Calculated properties

## Si, Au–Bi complex (Au_Si–Bi_Si), spin-3/2 defect with charge +1 in a roughly C_3v configuration
r²SCAN on HSE06 geometries results
remark: the ground state is unsure
net spin magnetization summed over all Au sites: 0.42 electrons
net spin magnetization summed over all Bi sites: 0.19 electrons
net spin magnetization summed over all Si sites: 2.38 electrons